First-principles data

crystal & space group & case & theory & remark & result \\
\hline
Cs$_{4}$HF$_{3}$ & Pm$\bar{3}$m & - & HSE06 & - & calculated widest gap in the density of states around E$_{F}$ 3.952 eV; calculated HOMO-LUMO gap 3.952 eV \\
Ba$_{2}$Mg$_{3}$In$_{4}$Al & C222 & - & r²SCAN+rVV10 & - & density of states within about 0.4 eV of the Fermi energy 0.418 states/eV per atom \\
La$_{4}$Au$_{2}$Ag$_{3}$ & P$\bar{3}$m1 & - & HSE06 & - & calculated band gap 0.00 eV \\
Zr$_{3}$Nb$_{2}$N$_{5}$ & C2/m & (100)-oriented surface, 13.8 Å slab & HSE12 & - & density of states within about 0.2 eV of the Fermi energy 0.270 states/eV per atom \\
Mg$_{2}$HgZnSe$_{4}$ & I$\bar{4}$2m & - & PBEsol & - & unit cell dimension a 5.931 Å; cell parameter along the c axis 11.70 Å; density 5.088 g/cc; average nearest-neighbour interatomic distance 2.502 Å; closest atom–atom distance 2.444 Å \\
Zr$_{2}$Se & P6$_{3}$/mmc & (11$\bar{2}$0)-oriented surface, 5.2 Å slab & r2SCAN & - & work function φ 3.59 eV \\
B20 manganese monosilicide & P2$_{1}$3 & (001)-oriented surface, 4.5 Å slab & PBEsol & - & net magnetization 1.07 μ_B/atom \\
Pb$_{4}$SnSe$_{2}$Te$_{3}$ & C2/m & - & HISS & - & calculated band gap 0.83 eV \\
Al$_{2}$PAs & Pca2$_{1}$ & (100)-oriented surface, 3.4 Å slab & SCAN & - & electron affinity 3.73 eV \\
Sn2PtS2Se4 & P3m1 & Bi substituting for S (next to 3 Pt), 1 in 8 & rVV10 & - & substitution energy 0.30 eV \\
TaPt$_{2}$Ni & Pmmn & - & PBEsol & - & cell volume per atom 14.3 A^3/atom \\
YZrCo$_{2}$ & P4/mmm & (110)-oriented surface, 9.0 Å slab & PET-OMat-S (machine-learned potential) & - & surface formation energy 1.23 J/m2 \\
Cd$_{3}$Zn$_{3}$S$_{4}$Te$_{2}$ & Cm & neutral tellurium antisite on the zinc site (site 1 of 3), 36 atoms per supercell & PBEsol & - & calculated widest gap in the density of states around E$_{F}$ 0.413 eV; calculated HOMO-LUMO gap 0.413 eV \\
Fe$_{2}$Pt & I4$_{1}$/amd & (001)-oriented surface, 5.6 Å slab & r2SCAN & - & calculated band gap 0.00 eV \\
Sr$_{8}$Ag & I4/mmm & (100)-oriented surface, 6.8 Å slab & HSE06 & - & calculated band gap 0.00 eV \\
Y$_{2}$SSe$_{2}$ & Immm & (010)-oriented surface, 11.2 Å slab & r2SCAN & - & ionization energy 5.74 eV \\
NbIr$_{8}$ & I4/mmm & neutral iridium vacancy (next to 10 Ir and 2 Nb), 27-atom supercell, Nb-rich conditions & r2SCAN & - & E$_{form}$ 1.96 eV \\
La$_{3}$TlC & Pm$\bar{3}$m & neutral lanthanum self-interstitial, 35 atoms per supercell & HSEsol & - & density of states within about 0.4 eV of the Fermi energy 0.409 states/eV per atom \\
MnFe3 & I4/mmm & (100) surface, 3.4 Å film & HSE06 & - & work function φ 4.36 eV \\
MnGeCl$_{4}$ & C2/m & two-dimensional structure, 2-layer slab & r²SCAN+rVV10 & - & ionization energy 6.91 eV \\
Cs2PbCl2I2 & I4/mmm & - & HSE06 & - & cell volume per atom 45.3 A^3/atom \\
palmierite-type Ba$_{3}$Nb$_{2}$O$_{8}$ & - & sodium-on-niobium substitution, 1/4 substitution & HSE06 & doubtful & calculated widest gap in the density of states around E$_{F}$ 1.905 eV \\
Ca$_{2}$ZnNAs & P2$_{1}$/m & (010)-oriented surface, 3.8 Å slab & HSE06 & - & surface formation energy 0.86 J/m2 \\
TaVPt$_{14}$ & P4/mmm & - & r2SCAN & - & density of states within about 0.4 eV of the Fermi energy 0.916 states/eV per atom \\